With r2SCAN+rVV10, we obtain for the reaction Ti-O + H2O → Ti-OH + H-O of one molecule with one Ti-O bond in non-crystalline SrTiO3 (at one 1.8 Å bond picked for a low transition state, with the attacked Ti bonded to 5 O, and the leaving O to 1 Ti and 3 Sr at angles of 100°, 100° and 106° to the bond, with the molecule beside it, before it reacts) (remark: a learned potential made the glass; other bonds change too) a distance from the attacked Ti to the leaving O of 1.83 Å, a distance from the attacked Ti to the molecule's O of 3.05 Å, a distance from the molecule's O to the transferred H of 1.00 Å and a distance from the leaving O to the transferred H of 1.59 Å.

With r2SCAN+rVV10, we obtain for the reaction Ti-O + HF → Ti-F + H-O of one molecule with one Ti-O bond in non-crystalline TiO2 (at one 1.79 Å bond picked for a low product, with the attacked Ti bonded to 5 O, and the leaving O to 2 Ti at an angle of 138° to the bond, with the molecule beside it, before it reacts) (remark: a learned potential made the glass; other bonds change too) a distance from the attacked Ti to the leaving O of 1.81 Å, a distance from the attacked Ti to the molecule's F of 2.34 Å, a distance from the molecule's F to the transferred H of 0.99 Å and a distance from the leaving O to the transferred H of 2.75 Å.